Calculated properties

| formula | symmetry | functional | DOS within ~0.4 eV of E_F [states/eV per atom] |
|---|---|---|---|
| LaPt3B | P4mm | r2SCAN+SOC | 0.172 |
| Ta3Nb4 | I4/mmm, No. 139 | BEEF-vdW | 1.433 |